First-principles data

Compound	Symmetry	Case	Method	Remark	E$_{b}$ of interstitial H to the vacancy (no ZPE, E$_{b}$ > 0 for attraction) [eV]	Zero-point-corrected vacancy binding energy E$_{bind}$ of interstitial H (ZPE from r2SCAN, positive when binding is favorable) [eV]
NbSi$_{2}$ (niobium disilicide)	P6$_{2}$22	H at a vacancy trap on the Si sublattice, H with 1 Si and 1 Nb neighbors	RPBE on rescaled r2SCAN geometries	not checked against measurements	0.83	0.84